First-principles data

At the r²SCAN level, ScHfRu2 [Fm-3m, No. 225] shows a density of 10.71 g/cm³, an energy above competing phases of -8 meV/atom and a states at Fermi level of 0.43 per eV per atom.

At the r²SCAN level, LaReH9 [P-6m2] shows a density of 6.09 g/cm³, an energy above competing phases of -23 meV/atom, a cohesive energy of 3.22 eV/atom and a states at Fermi level of 0.17 per eV per atom.

According to PBEsol, Hf5Pb3O [P63/mcm, No. 193] has a density of 14.54 g/cm³ and a states at Fermi level of 0.54 per eV per atom.

At the r²SCAN level, C3H [P63/mcm] shows a density of 2.65 g/cm³, an energy above competing phases of 144 meV/atom and a cohesive energy of 6.23 eV/atom.

At the r²SCAN level, BaSr2Au [R-3m] shows a density of 4.38 g/cm³ and a cohesive energy of 2.66 eV/atom.

At the r2SCAN+U level, WO2 [P63/mmc, No. 194] shows a density of 9.95 g/cm³ and an energy above competing phases of 163 meV/atom. Measurements on WO2 (MoO2 type, monoclinic, P21/c) find a density of 10.82 g/cm³ (X-ray).

According to r2SCAN+rVV10, RbB2F7 [C2, No. 5] has a density of 2.65 g/cm³ and a cohesive energy of 5.12 eV/atom.

At the r²SCAN level, Li3ZnSbO5 [Cm, No. 8] shows a density of 4.98 g/cm³, an energy above competing phases of 78 meV/atom and a cohesive energy of 4.14 eV/atom.